Simulation summary

4H-silicon carbide, F(i)–Cl(C) pair, 4H polytype, charge +1, spin 1/2, on the hexagonal site of C, about C1 symmetry, nucleus: Si with 4 C at 1.87 to 1.90 Å, 3.15 Å from the atom with the most spin by HSE (remark: the isotropic part lacks core polarization) → isotropic hyperfine interaction with the ²⁹Si nucleus -23.9 MHz, b(²⁹Si) (A∥ = a + 2b) -1.21 MHz
diamond cubic silicon (space group Fd-3m), Zn(Si)–S(Si) pair, charge +1, spin 1/2, about Cs symmetry, nucleus: Si with 4 Si at 2.36 to 2.37 Å, 3.83 Å from the atom with the most spin, mean of 2 alike by DD-PBE0 on HSE06 geometries (remark: probably depends on the cell's size; the isotropic part lacks core polarization) → isotropic hyperfine interaction with the ²⁹Si nucleus -6.73 MHz, b(²⁹Si) (A∥ = a + 2b) -3.95 MHz
β-silicon nitride (space group P6_3/m), P(Si)–Ge(Si) pair, charge 0, spin 1/2, about C1 symmetry, nucleus: Si with 4 N at 1.66 to 1.74 Å, 2.99 Å from the atom with the most spin by PBEsol on HSE06 geometries (remark: this charge is never the stable one; the isotropic part lacks core polarization) → isotropic hyperfine interaction with the ²⁹Si nucleus -42.8 MHz, b(²⁹Si) (A∥ = a + 2b) -3.86 MHz